Calculated properties

[r2SCAN ΔSCF on r2SCAN+rVV10 geometries] Ru(0001) with one hcp-bound O atom per four top-layer Ru atoms (2×2 periodicity), C atom (bonded to H, O and C, and to Ru of the surface) of intact adsorbed butanal, adsorbed at an areal density of 0.99/nm² (remark: not checked against measurements): core-level C 1s binding-energy shift (relative to C bonded to H, O and C in gaseous butanal, after adding the adsorbate-free surface's work function) = -3.95 eV, initial-state part of the C 1s shift (relative to C bonded to H, O and C in gaseous butanal, after adding the adsorbate-free surface's work function) = 0.06 eV, final-state (screening) part of the C 1s shift (relative to C bonded to H, O and C in gaseous butanal, after adding the adsorbate-free surface's work function) = -4.01 eV
[PBEsol ΔSCF on r2SCAN+rVV10 geometries] non-crystalline SiO2 carrying 4.1 OH per nm² of surface, C atom (in a molecule with no bond to the surface; bonded to 2 H, C and S) of intact adsorbed EtSH, adsorbed at an areal density of 0.69/nm² (remark: not checked against measurements; one small patch, and a learned potential made the glass; the surface is metastable, as it has a lower form): core-level C 1s binding-energy shift (relative to C bonded to 2 H, C and S in gaseous EtSH) = -0.53 eV
[HSE06 ΔSCF on r2SCAN+rVV10 geometries] H/Si(100)-(2×1) (1 ML, one H per dimer atom), C atom (in CH3O; bonded to 3 H and O) of reacted HCHO (turned into CH3O (with H from the slab, on Si)), adsorbed at an areal density of 0.85/nm² (remark: not checked against measurements; other products may be lower): C 1s BE shift from the gas-phase HCHO value for C with bonds to 2 H and O = -3.77 eV
[PBEsol ΔSCF on r2SCAN+rVV10 geometries] monoclinic HfO2(-111) hydroxylated to 2.3 bridged and 2.3 terminal OH groups/nm², C atom (bonded to H, C and N; 1.5 Å above the adsorbate-free surface's top heavy atom) of intact adsorbed imidazole, adsorbed at an areal density of 0.76/nm² (remark: not checked against measurements): core-level C 1s binding-energy shift (relative to C bonded to H, C and N in gaseous imidazole, 1.37 and 1.37 Å from its heavy neighbours) = 0.31 eV
[RPBE ΔSCF on r2SCAN+rVV10 geometries] Mo(110)-(2×1) with 0.5 ML of O in threefold hollow sites, C atom (bonded to H, O and 2 C) of intact adsorbed AlMe2(OiPr), adsorbed at an areal density of 0.89/nm² (remark: not checked against measurements; at best metastable, as a reacted form is lower): core-level C 1s binding-energy shift (relative to C bonded to H, O and 2 C in gaseous AlMe2(OiPr), after adding the adsorbate-free surface's work function) = -0.81 eV